metathesis reaction WH3Br2 + AlH3 → WH4Br + AlH2Br in the gas phase | ωB97X-D3(BJ) | reaction entropy at 298 K and 1 bar: 19.2 J/(mol K) | zero-point contribution to the reaction enthalpy: 2.8 kJ/mol
metathesis reaction AlH(CH3)Cl + SiH4 → AlH2Cl + SiH3CH3 in the gas phase | ωB97X-D3(BJ) | reaction entropy at 298 K and 1 bar: -4.4 J/(mol K) | zero-point contribution to the reaction enthalpy: 2.0 kJ/mol
gas-phase protonolysis MoO2F2 + (CH3)3CNH2 → MoO2((CH3)3CNH)F + HF | ωB97X-D3(BJ) | reaction entropy at 298 K and 1 bar: -26.8 J/(mol K) | zero-point contribution to the reaction enthalpy: -7.8 kJ/mol
gas-phase reaction Ni(allyl)Cp + SiH(CH3)3 → NiHCp + Si(CH2CHCH2)(CH3)3 | ωB97X-D3(BJ) | reaction entropy at 298 K and 1 bar: 51.2 J/(mol K) | zero-point contribution to the reaction enthalpy: -8.7 kJ/mol
the gas-phase insertion NbF5 + GeH2 → Nb(GeH2F)F4 | ωB97X-D3(BJ) (remark: the bond is only partly broken in the product) | reaction entropy at 298 K and 1 bar: -150.0 J/(mol K) | zero-point contribution to the reaction enthalpy: 13.5 kJ/mol
gas-phase abstraction Ta((CH3)3CN)(N(CH3)2)3 + CH3 → Ta((CH3)3CN)(CH3NCH2)(N(CH3)2)2 + CH4 | ωB97X-D3(BJ) | reaction entropy at 298 K and 1 bar: 11.2 J/(mol K) | zero-point contribution to the reaction enthalpy: 2.6 kJ/mol
protolytic elimination of HCl from NbCl3I2 + HI to form NbCl2I3 in the gas phase | ωB97X-D3(BJ) | reaction entropy at 298 K and 1 bar: -12.4 J/(mol K) | zero-point contribution to the reaction enthalpy: 1.9 kJ/mol
gas-phase reaction Ag(C5Me5) → Ag + C5Me5 | PBE0-D3(BJ) (remark: not checked against measurements) | reaction entropy at 298 K and 1 bar: 122 J/(mol K)
protolytic elimination of HBr from WBr5 + PH3 to form W(PH2)Br4 in the gas phase | ωB97X-D3(BJ) | reaction entropy at 298 K and 1 bar: -3.2 J/(mol K) | zero-point contribution to the reaction enthalpy: -1.0 kJ/mol
protolytic elimination of HCl from TaCl4I + HI to form TaCl3I2 in the gas phase | ωB97X-D3(BJ) | reaction entropy at 298 K and 1 bar: -3.4 J/(mol K) | zero-point contribution to the reaction enthalpy: 1.9 kJ/mol